Computed values

* PtCOCl2 (P4_2/m, No. 84): r²SCAN+rVV10 mean electron effective mass 7.90 m_e
* Hg2PBrCl (C2/m): r²SCAN+rVV10 mean electron effective mass 0.33 m_e
* potassium tetrabromopalladate(II) (P4/mmm, No. 123): r²SCAN+rVV10 mean electron effective mass 0.79 m_e
* PuLaLi2O2Se2 (P4mm, No. 99): r2SCAN mean electron effective mass 6.50 m_e
* NH4Fe(HCO2)Cl2 (C2/c, No. 15): r²SCAN+U+rVV10 mean electron effective mass 10.00 m_e
* AmCa2SbO6 (Pc, No. 7): r2SCAN mean electron effective mass 10.00 m_e
* SrCaMgP2 (Cmc21): r²SCAN+rVV10 mean electron effective mass 0.38 m_e
* TlGeIrO6 (P-31c, No. 163): r2SCAN mean electron effective mass 1.10 m_e
* Er2CF2 (P-3m1, No. 164): r2SCAN mean electron effective mass 0.54 m_e
* ScCl5 (P2/m, No. 10): r²SCAN+rVV10 mean electron effective mass 1.30 m_e
* GaFr3F6 (Fm-3m, No. 225): r2SCAN mean electron effective mass 0.37 m_e
* Ga2ZrBr4Cl2 (C2/m): r²SCAN+rVV10 mean electron effective mass 1.50 m_e
* Sn2Cs2Te2Se (C2/m, No. 12): r²SCAN+rVV10 mean electron effective mass 1.80 m_e
* AuTl2AsBr6 (P1, No. 1): r²SCAN+rVV10 mean electron effective mass 0.48 m_e
* C24H26N2O2Si2 (P-1, No. 2): r²SCAN+rVV10 mean electron effective mass 6.70 m_e
* AuAc3O6 (P2/m, No. 10): r2SCAN mean electron effective mass 1.30 m_e
* MnH2F4 (Fddd, No. 70): r²SCAN+U mean electron effective mass 0.54 m_e
* NiS2O8 (R3, No. 146): r²SCAN+U mean electron effective mass 4.60 m_e
* 4H-tin diselenide: r²SCAN+rVV10 mean electron effective mass 0.31 m_e; vs measured: SnSe2 (trigonal, P-3m1): electron mass 2.9 m_e (density-of-states)
* AgCoNa2H6 (P-3m1, No. 164): r2SCAN mean electron effective mass 0.61 m_e
* LiAuCl4 (C2/c): r2SCAN mean electron effective mass 3.20 m_e
* SrBa2As2 (P-3m1, No. 164): r²SCAN+rVV10 mean electron effective mass 0.42 m_e
* Fe7Zn2O12 (I4_1/amd, No. 141): r²SCAN+U mean electron effective mass 1.50 m_e
* HgAgSBr (Pmma, No. 51): r²SCAN+rVV10 mean electron effective mass 0.32 m_e
* TmAuSn (F-43m): r2SCAN mean electron effective mass 0.38 m_e
* Ti2CrNaO6 (C2/c, No. 15): r²SCAN+U mean electron effective mass 6.80 m_e
* NbTeSeI2 (C2/m, No. 12): r²SCAN+rVV10 mean electron effective mass 0.68 m_e
* Pb(OH)Br (Pnma): r2SCAN mean electron effective mass 0.82 m_e
* C8H20BNaO4 (P2_12_12, No. 18): r²SCAN+rVV10 mean electron effective mass 1.60 m_e
* URbS3 (Pm-3m, No. 221): r²SCAN+rVV10 mean electron effective mass 3.50 m_e
* Fr2KTbI6 (Fm-3m): r²SCAN+rVV10 mean electron effective mass 1.30 m_e
* Ga4GeSb2Te (I-42m): r²SCAN+rVV10 mean electron effective mass 0.13 m_e